[r2SCAN] tetragonal barium cyanamide: theoretical density = 4.51 g/cm^3, energy above the lowest-energy combination of other phases = -444 meV/atom, cohesive energy of the solid = 5.75 eV per atom; vs expt.: BaCN2 (orthorhombic, Pn21a or Pnma): density = 3.11 g/cm³ (single crystal, X-ray density, X-ray diffraction)
[r2SCAN] FeLi2N2 [Ibam]: theoretical density = 3.21 g/cm^3, energy above the lowest-energy combination of other phases = 37 meV/atom, cohesive energy of the solid = 3.91 eV per atom
[r2SCAN] hexagonal-diamond germanium [P6_3/mmc]: theoretical density = 5.28 g/cm^3, energy above the lowest-energy combination of other phases = 16 meV/atom, cohesive energy of the solid = 3.86 eV per atom; vs expt.: Ge (Fd-3m): cohesive energy = 377 kJ/mol (atomisation enthalpy); Ge (cubic, Fd-3m): density = 5.33 g/cm³ (298 K)
[r2SCAN] GdGaAl [Imm2]: theoretical density = 6.74 g/cm^3, energy above the lowest-energy combination of other phases = 37 meV/atom, cohesive energy of the solid = 4.10 eV per atom, electronic density of states at the Fermi level N(EF) = 0.47 per eV per atom
[PBE] Ce3HIn [Pm-3m]: theoretical density = 7.53 g/cm^3, energy above the lowest-energy combination of other phases = 16 meV/atom, cohesive energy of the solid = 3.83 eV per atom, electronic density of states at the Fermi level N(EF) = 2.49 per eV per atom
[r²SCAN+rVV10] Br2Cs2I4U [I4/mmm]: theoretical density = 5.02 g/cm^3, cohesive energy of the solid = 3.40 eV per atom
[r2SCAN] ThZnAs2 [P3m1]: theoretical density = 7.14 g/cm^3, energy above the lowest-energy combination of other phases = 138 meV/atom, cohesive energy of the solid = 4.15 eV per atom
[PBEsol] manganese orthogermanate [I-42d]: theoretical density = 4.58 g/cm^3; vs expt.: Mn2GeO4 (δ, Sr2PbO4 type, Pbam): density = 5.68 g/cm³ (X-ray density)
[r²SCAN+U] Ac3Fe4LaO12 [Pm]: theoretical density = 8.15 g/cm^3, energy above the lowest-energy combination of other phases = 3 meV/atom
[r2SCAN] F6MnPd [R-3]: theoretical density = 4.70 g/cm^3, cohesive energy of the solid = 3.79 eV per atom
[r²SCAN+U+rVV10] Cr(OH)F2·H2O [P2_1]: theoretical density = 2.88 g/cm^3, energy above the lowest-energy combination of other phases = 19 meV/atom
[PBE] GdScF6 [Imma]: theoretical density = 2.73 g/cm^3, energy above the lowest-energy combination of other phases = 39 meV/atom, cohesive energy of the solid = 5.81 eV per atom
[r2SCAN] indium metaphosphate [Cc]: theoretical density = 3.37 g/cm^3, energy above the lowest-energy combination of other phases = -69 meV/atom, cohesive energy of the solid = 5.20 eV per atom; vs expt.: density = 3.41 g/cm³ (monoclinic, experimental density)
[r²SCAN+rVV10] FMnO [P2_1/m]: theoretical density = 4.54 g/cm^3, energy above the lowest-energy combination of other phases = 64 meV/atom, cohesive energy of the solid = 4.83 eV per atom
[r2SCAN] Au2InSc2 [P4/mbm]: theoretical density = 9.83 g/cm^3, energy above the lowest-energy combination of other phases = -30 meV/atom, cohesive energy of the solid = 4.28 eV per atom, electronic density of states at the Fermi level N(EF) = 0.46 per eV per atom
[r²SCAN+rVV10] Na6OTe2 [Fm-3m]: theoretical density = 3.11 g/cm^3, energy above the lowest-energy combination of other phases = 62 meV/atom, cohesive energy of the solid = 2.76 eV per atom
[r²SCAN+U] Li4V3O7 [P1]: theoretical density = 4.05 g/cm^3
[r2SCAN] Li3TaO4 [Pmn21]: theoretical density = 4.91 g/cm^3, energy above the lowest-energy combination of other phases = 47 meV/atom, cohesive energy of the solid = 5.65 eV per atom
[r²SCAN+U] Fr2NpO6U [Fm-3m]: theoretical density = 9.84 g/cm^3, energy above the lowest-energy combination of other phases = 140 meV/atom
[r2SCAN] FeNiPt2 [P4/mmm]: theoretical density = 15.49 g/cm^3, cohesive energy of the solid = 5.47 eV per atom, electronic density of states at the Fermi level N(EF) = 0.54 per eV per atom; vs expt.: density = 15.39 g/cm³ (ferronickelplatinum, calculated from X-ray cell)
[r2SCAN] Li3LaO [P4/nmm]: theoretical density = 2.52 g/cm^3, energy above the lowest-energy combination of other phases = 19 meV/atom, cohesive energy of the solid = 3.51 eV per atom, electronic density of states at the Fermi level N(EF) = 0.47 per eV per atom
[r2SCAN] cobalt tetraphosphide [P2_1/c]: theoretical density = 4.25 g/cm^3, energy above the lowest-energy combination of other phases = 104 meV/atom, cohesive energy of the solid = 3.96 eV per atom, electronic density of states at the Fermi level N(EF) = 0.18 per eV per atom
[r²SCAN+rVV10] Cs3PdSb [I-43m]: theoretical density = 4.98 g/cm^3, energy above the lowest-energy combination of other phases = 200 meV/atom, cohesive energy of the solid = 2.18 eV per atom, electronic density of states at the Fermi level N(EF) = 0.14 per eV per atom
[r2SCAN] CaV2O4 [P21/m]: theoretical density = 4.16 g/cm^3, energy above the lowest-energy combination of other phases = -47 meV/atom, cohesive energy of the solid = 6.12 eV per atom